Simulation summary

[r2SCAN meta-GGA] rhombohedral Sc₄Ag₂GaAl (No. 166): field gradient Vzz (Al) = -0.16 ×10²¹ V/m², field gradient's asymmetry (Al) = 0.00, quadrupole coupling size (Al) = 0.567 MHz, highest NQR line (Al) = 0.170 MHz